## ferroelectric o-phase (Pca21) Hf0.5Zr0.5O2 (111) layer between two grounded Ru (0001) contacts, 6 cation planes thick, ordered alloy, hcp Ru strained to fit the film, abrupt single-domain model, polarization counted from cubic fluorite, polarized from bottom to top, with one added H atom just under cation plane 3 from the bottom (by its place in the cubic fluorite), one per 45 Å², neutral cell
PBEsol on r2SCAN+rVV10 geometries results
remark: not checked against measurements
formation energy of the added H (relative to H2 at 0 K, uncorrected): 0.76 eV